Task: estimate the r²SCAN+rVV10 result for a surface Ti atom (bonded to 6 Si, and to O of the adsorbate; 0.1 Å below the adsorbate-free surface's top heavy atom) beside reacted Mo(CO)6 (split into C6MoO5 (on Si and Ti) and O (on Si and Ti)) on pristine C54 TiSi2(001) (coverage 0.64 per nm²) (remark: the thin slab distorts; the surface is metastable, as it has a lower form; other products may be lower).
Answer: minimum bond distance r_min(Ti–Si) 2.52 Å, maximum bond distance r_max(Ti–Si) 2.97 Å and Ti–O bond length to the adsorbate 2.17 Å